Simulation summary

Q: What does r2SCAN-D4//ωB97X-D3(BJ) give for the gas-phase ion-pair formation e⁻ + SeH(SMe) → SeH⁻ + SMe⁺ + e⁻ (remark: not checked against measurements)?
A: The thermochemical threshold energy at 0 K is 9.27 eV.

Q: What does r2SCAN-D4//ωB97X-D3(BJ) give for the gas-phase dissociative electron attachment e⁻ + MgMe → Mg + CH3⁻ (remark: not checked against measurements)?
A: The thermochemical threshold energy at 0 K is 1.28 eV.

Task: estimate the ωB97M-V//ωB97X-D3(BJ) result for the gas-phase dissociative electron attachment e⁻ + PH2(NEt2) → PH2⁻ + NEt2 (remark: not checked against measurements).
Answer: thermochemical threshold energy at 0 K 1.54 eV

Q: What does ωB97M-V//ωB97X-D3(BJ) give for the gas-phase ion-pair formation e⁻ + GeH3(OiPr) → GeH3⁻ + OiPr⁺ (rearranged) + e⁻ (remark: not checked against measurements)?
A: The thermochemical threshold energy at 0 K is 7.63 eV.

Q: What does ωB97M-V//ωB97X-D3(BJ) give for the loss of Cl⁻ from ZnHCl on gas-phase electron attachment to leave neutral ZnH (remark: not checked against measurements)?
A: The thermochemical threshold energy at 0 K is 1.06 eV.

Task: estimate the ωB97M-V//ωB97X-D3(BJ) result for the gas-phase dissociative ionization e⁻ + SiF3(OEt) → SiF2(OEt)⁺ + F + 2 e⁻ (remark: not checked against measurements).
Answer: thermochemical threshold energy at 0 K 14.64 eV

Task: estimate the r2SCAN-D4//ωB97X-D3(BJ) result for the CuBr⁺ + Cl + 2e⁻ channel in electron ionization of gaseous CuClBr (remark: not checked against measurements; the double hybrid and the other functionals disagree).
Answer: thermochemical threshold energy at 0 K 12.61 eV

Q: What does CCSD(T)//ωB97X-D3(BJ) give for the gas-phase dissociative ionization e⁻ + VCl → V + Cl⁺ + 2 e⁻ (remark: not checked against measurements; a ground state's spin is unsure)?
A: The thermochemical threshold energy at 0 K is 17.04 eV.